Calculated properties

HoBeSi (space group P-6m2) / DFT (r2SCAN) (remark: 4f levels left out) / calculated VBM–CBM gap: 0.00 eV
CdGa2SiN4 (space group Pmn21) / HSEsol / formation enthalpy: -0.67 eV/atom